| crystal | space group | functional | formation enthalpy [eV per atom] |
|---|---|---|---|
| O11 Pd2 Te2 W4 | I4/mmm | DFT (r2SCAN) | -1.79 |